Computed values

Formula, Space group, Case, Theory, Wavenumber of the lowest-lying optical phonon at the Brillouin zone centre (negative if imaginary) [cm⁻¹]
PtSe2I6, P-1, on the lattice of PtSe2Br6, PET-OMat-S+D3(BJ) (machine-learned potential), 16.19
Sc2CH2, #164, -, HSE06+D3(BJ), 230.1